Calculated properties

crystal & symmetry & case & theory & remark & top optical phonon [cm-1] \\
\hline
CoB$_2$SnO$_6$ & #148 & - & PET-OMat-S (machine-learned potential) & without LO-TO splitting & 1201 \\
GaRhLi$_2$ & #216 & - & rev-vdW-DF2 & without LO-TO splitting & 436 \\
RuZrSi$_4$C$_6$ & #25 & - & MACE-MPA-0 (machine-learned potential) & without LO-TO splitting & 786 \\
ZrSn3SSe7 & P3m1 & - & SevenNet-l3i5+D3(BJ) (machine-learned potential) & without LO-TO splitting & 293 \\
vacancy-ordered double perovskite cesium hexabromotellurate & - & - & r2SCAN & without LO-TO splitting & 186 \\
C4H8I4Sn & P-421c & at 6 GPa & rVV10 & without LO-TO splitting & 3131 \\
HfSnSe4 & P-3m1 & - & optB88-vdW & without LO-TO splitting & 245 \\
Ba$_2$NaO$_6$Cl & #225 & - & MACE-MPA-0 (machine-learned potential) & without LO-TO splitting & 528 \\
Nb$_3$Ta$_2$ & #139 & - & PET-OMat-S (machine-learned potential) & without LO-TO splitting & 189 \\
Pt5PdGe3 & Amm2 & - & PET-OMat-S (machine-learned potential) & without LO-TO splitting & 242 \\
TiTaBa$_2$O$_6$ & #123 & - & HSE06 & without LO-TO splitting & 601 \\
Hg2MgSeTe2 & P3m1 & - & PET-OMat-S (machine-learned potential) & without LO-TO splitting & 228 \\
In$_3$BP$_2$As$_2$ & #35 & - & PET-OMat-S (machine-learned potential) & without LO-TO splitting & 543 \\
CoCr$_2$Ge & #123 & - & MACE-MPA-0 (machine-learned potential) & without LO-TO splitting & 211 \\
Ir$_6$HfGe$_6$ & #191 & - & PBEsol & without LO-TO splitting & 310 \\
In$_2$Bi$_2$BaO$_7$ & #155 & - & MACE-MPA-0 (machine-learned potential) & without LO-TO splitting & 692 \\